First-principles data

AlN, tin-on-aluminum substitution (SnAl), charge 0, spin 1/2, about Cs symmetry, nucleus: Al with 4 N at 1.89 to 1.90 Å, 5.24 Å from the atom with the most spin, mean of 2 alike | DD-PBE0 on HSE06 geometries (remark: this charge is never the stable one; the isotropic part lacks core polarization) | ²⁷Al Fermi contact coupling A_iso 10.7 MHz | axial part b of the aluminum-27 hyperfine interaction (A∥ = A_iso + 2b) 0.47 MHz
α-Al₂O₃, sodium-on-aluminum substitution (NaAl), charge 0, spin 1, about C1 symmetry, nucleus: Al with 6 O at 1.78 to 2.03 Å, 1.96 Å from the atom with the most spin, mean of 2 alike | DD-PBE0 on HSE06 geometries (remark: the isotropic part lacks core polarization) | ²⁷Al Fermi contact coupling A_iso -8.16 MHz | axial part b of the aluminum-27 hyperfine interaction (A∥ = A_iso + 2b) 0.47 MHz